HSE run on an O vacancy near the interface of HfO2 on Ga-terminated GaAs(001), 3.5 Å into the amorphous HfO2 from interface 2, the lower cation-terminated (001) face of GaAs against HfO2, at a site bonded to 2 Hf (remark: one site in one model; shallow levels aren't counted; includes a wider rearrangement of the stack; the defect moves or rebonds away from this site; a lower structure may be missing) finished: stable charge state across the GaAs band gap = 2 e
RPBE//rev-vdW-DF2 run on (CH3)2NNH2 adsorbed on Mo(110) precovered with 1.7 PhEt per nm², 1.75 nm² cell, PhEt: ethylbenzene (remark: the same calculation in rev-vdW-DF2 missed its lab check on clean surfaces; the search may have missed a lower arrangement of the layer) finished: surface binding energy of the adsorbate, E_b (negative if bound) = 0.12 eV
RPBE on rescaled r²SCAN geometries run on an extra O atom in amorphous Ni50Ta50, in one cell, at the highest saddle of the easiest endless path, with nearby atoms Ni 1.94, Ta 1.98, Ta 2.00 Å away, without zero-point energy (remark: not checked against measurements; for H in metallic glasses such barriers are mostly above the measured ones; a learned potential made the glass) finished: activation energy Q_p for permeation from gaseous triplet O2 on a per-atom basis = -1.47 eV, E_a for diffusion = 1.78 eV
LAK on r²SCAN geometries run on amorphous multicomponent oxide with In, Ga and Zn cations in a mole ratio of 1:1:4, Ga atom (bonded to 4 O; 3.27 Å from the defect) at interstitial H (charge +1; as a hydroxyl; nearest metals Zn at 2.4 Å, Ga at 2.4 Å, Zn at 2.6 Å, In at 2.7 Å and Ga at 3.3 Å) (remark: such values missed their lab check; a learned potential made the glass; includes a lasting rearrangement of the glass) finished: NQCC C_Q for Ga-71 = 6.7 MHz
HSE run on orthorhombic YF3, Br incorporated on the F sublattice, on the 4c site with 3 Y + 8 F neighbours at a mean 2.63 Å finished: distance between Br and its nearest neighbor F in the +4 charge state = 1.81 Å, off-center displacement of Br (charge state +4) = 1.26 Å, distance between Br and its nearest neighbor F in the +2 charge state = 1.93 Å, off-center displacement of Br (charge state +2) = 0.64 Å, distance between Br and its nearest neighbor F in the +1 charge state = 2.64 Å, off-center displacement of Br (charge state +1) = 0.22 Å
r²SCAN+rVV10 with HSE06 band edges + a hydrogenic model with r²SCAN's band mass run on Al2SbAs (P-4m2), Te on Sb's site, an ordered alloy, in the growth that favours it most, with chemical potentials relative to the elements of -0.88 eV for Te and -0.48 eV for Sb (remark: not checked against measurements) finished: E_form at the VBM (q = 0) = 0.62 eV
HSE06 on r²SCAN geometries run on InGaZnO4 (R3m) with Mn on 11.1% of the Ga sites (1.4×10²¹ cm⁻³), crystal with Ga and Zn in separate layers, periodic array of neutral dopants, at the undoped r2SCAN lattice, no spin-orbit coupling (remark: not checked against measurements) finished: CB velocity ratio (doped/undoped, corrected for zone folding, at the E_F expected for 1 e⁻ per dopant) = 0.98, spectral weight of the unfolded conduction band at the hypothetical E_F for n = N_dopant = 96 %, Mn-derived fraction of the conduction band (CB) at the nominal Fermi level for one electron per impurity = 1.9 %, percentage contribution of the replaced atom to the undoped conduction band, at the level it would fill to if each dopant gave one electron = 1.8 %
r²SCAN+rVV10//rev-vdW-DF2 run on adsorbed CH3CC on Hf/N-terminated HfN(100) (remark: the same calculation in rev-vdW-DF2 missed its lab check) finished: E_form using CH4 gas and H2 gas as references = 3.72 eV
DD-PBE0 run on an interstitial N2 molecule in amorphous In-Ga-Zn oxide (In:Ga:Zn = 1:4:1), mean over sites beside voids (remark: a learned potential made the glass; not checked against measurements; a lower hop is often missed; one hop doesn't show how mobile it is; the sites that gave a value needn't be typical) finished: lowest single-jump migration energy E_m of N2 (charge 0) = 1.92 eV
r²SCAN with half a core hole run on amorphous InGaO_x (In/Ga = 1/2), O atom (of a hydroxyl; neighbours Ga at 1.87 Å (which has 5 O), In at 2.18 Å (6 O); H at 0.984 Å; 0.98 Å from the defect) at interstitial H (charge +1; as a hydroxyl; nearest metals Ga at 2.5 Å, Ga at 2.6 Å, In at 2.7 Å, Ga at 2.7 Å and In at 2.9 Å) (remark: such values missed their lab check; a learned potential made the glass; includes a lasting rearrangement of the glass) finished: O K-edge onset energy relative to that of the same atom in the defect-free cell = 1.32 eV, O K-edge XANES centroid shift (same atom, with defect minus without) = 1.77 eV
r²SCAN run on amorphous multicomponent oxide with In, Ga and Zn cations in a mole ratio of 1:1:2, O atom (bonded to 2 Ga and 1 Zn; 3.88 Å from the defect) at interstitial H (charge -1; as a hydroxyl; nearest metals Zn at 2.4 Å, Zn at 2.5 Å, Zn at 2.5 Å, Ga at 2.5 Å and Zn at 2.9 Å) (remark: not checked against measurements; a learned potential made the glass; it may ionize in a larger cell; metals trap two of the electrons, and in HSE06 such forms are almost never as stable as charge +1; without the cell's charged background, about 0.2 eV higher per unit of positive charge; with the core hole its sign may differ) finished: initial-state O 1s core-level binding energy shift relative to the O average in the defect-free film = 0.54 eV, O 1s binding energy shift without final-state effects, relative to the same atom in the absence of the defect = 0.01 eV
LDA run on polar orthorhombic Hf0.5Zr0.5O2 doped with 3.12% Sr (cation-site basis) with both compensating (1.56%) and uncompensated (1.56%) vacancies on the O sites, stress-free, one quasi-random Zr16Hf15SrO62 cell, uniform polarization reversal with the polar and spacer layers swapping roles (remark: the same calculation in r2SCAN+rVV10 missed its lab check; real films switch at far lower fields) finished: intrinsic E_c from the steepest slope of the path (forward) = 8.5 MV/cm, theoretical intrinsic coercivity from the steepest slope of the polarization-reversal path, backward = 7.7 MV/cm